| Compound | Symmetry | System | measured | Functional | Remark | Electron band mass [m_e] |
|---|---|---|---|---|---|---|
| monoclinic InGaO<sub>3</sub> | - | (001)-plane biaxial strain: -0.8% | - | DFT (LDA) | - | 0.20 |
| sodium hexafluorobismuthate | Fm-3m | - | - | DFT (LDA) | - | 0.92 |
| ordered Ba<sub>0.5</sub>Sr<sub>0.5</sub>HfO<sub>3</sub> | P4/mmm | (001)-plane biaxial strain: +1% | - | DFT-PBE | - | 0.49 |
| Cd3Mg4O7 | Imm2 | - | - | DFT (r2SCAN) | - | 0.28 |
| AgLi7O4 | P2/m | - | - | DFT-PBEsol | - | 0.72 |
| KBBF (KBe<sub>2</sub>BO<sub>3</sub>F<sub>2</sub>) | R32 | - | - | DFT-PBE | - | 0.59 |
| Si2GeO6 | C222 | +1% biaxial strain in the (010) plane | - | mBJ | - | 0.62 |
| AlBN2 | Pmc21 | - | - | DFT-PBE | - | 0.70 |
| Y<sub>3</sub>AlN<sub>4</sub> | P3m1 | lattice fixed to that of In<sub>3</sub>AlN<sub>4</sub> | - | DFT (LDA) | - | 0.36 |
| rock salt lead selenide | - | P = 4 GPa | PbSe (Fm-3m) at ambient pressure: electron mass 0.07 m_e (300 K) | DFT (r2SCAN) | - | 0.13 |
| Li<sub>5</sub>F<sub>3</sub>Cl<sub>2</sub> | R-3m | - | - | DFT-PBEsol | - | 0.72 |
| tellurium-I | - | (0001)-plane biaxial strain: +1% | unstrained Te (P3121): electron mass 0.08 m_e (density-of-states) | DFT (r2SCAN) | - | 0.12 |
| MnS (manganese(II) sulfide) | Cmc2<sub>1</sub> | - | - | DFT-PBEsol | doubtful | 1.19 |
| paraelectric lithium tantalate | - | P = 4 GPa | - | DFT-PBEsol | doubtful | 0.64 |
| Zn2CdWO6 | Imm2 | - | - | DFT (r2SCAN) | - | 0.46 |
| LaLuAl<sub>2</sub>O<sub>6</sub> | R32 | (0001)-plane biaxial strain: +1.2% | - | rSCAN | - | 1.62 |
| BiIn<sub>3</sub>O<sub>6</sub> | R3 | (11-20)-plane biaxial strain: +2.4% | - | PW91 | - | 1.05 |
| tetragonal perovskite BTO | - | (100)-plane biaxial strain: +3% | unstrained BaTiO3 (P4mm): electron mass 6.5 m_e | LAK | - | 0.79 |
| Mg5ZnO6 | P31m | +3% biaxial strain in the (10-10) plane | - | GLLB-SC | - | 0.42 |
| Ge<sub>2</sub>Si | Imm2 | - | - | DFT-PBE | doubtful | 0.13 |
| Zr2S3Se | P3m1 | - | - | DFT (LDA) | doubtful: the gap is so narrow that the bands may be inverted | 0.47 |
| KLuS<sub>2</sub> (potassium lutetium sulfide) | R-3m | - | - | rSCAN | - | 0.52 |
| SrFe<sub>2</sub>HfO<sub>6</sub> | R3 | (0001)-plane biaxial strain: +2% | - | optB88-vdW | doubtful | 4.71 |
| ordered Hf<sub>0.5</sub>Ti<sub>0.5</sub>O<sub>2</sub> | P-4m2 | P = 6 GPa | - | DFT-PBEsol | doubtful | 1.00 |